formula & symmetry & case & theory & result \\
\hline
ZnCd5SeSTe4 & P3m1 & m/n superlattice, m = 2, n = 2 & r2SCAN & density 5.514 g/cm³; mean distance to the nearest neighbour 2.668 Å; lattice constant a 4.451 Å; lattice constant c 43.84 Å; mean distance from S to its 4 nearest neighbours 2.600 Å; mean distance from Se to its 4 nearest neighbours 2.661 Å \\
HfZrNi4Si4 & Cmmm & m/n superlattice, m = 1, n = 1 & r2SCAN & density 7.624 g/cm³; mean distance to the nearest neighbour 2.374 Å; lattice constant a 5.287 Å; lattice constant b 9.614 Å; lattice constant c 5.286 Å; mean distance from Hf to its 16 nearest neighbours 2.964 Å \\
NiGe2 & Fm-3m & - & r2SCAN & density 7.393 g/cm³; mean distance to the nearest neighbour 2.460 Å; lattice constant a 5.680 Å; mean distance from Ge to its 4 nearest neighbours 2.460 Å \\
TlCuO2 & P63/mmc & - & r2SCAN & density 8.114 g/cm³; mean distance to the nearest neighbour 1.935 Å; lattice constant a 3.477 Å; lattice constant c 11.72 Å; mean distance from Tl to its 6 nearest neighbours 2.297 Å \\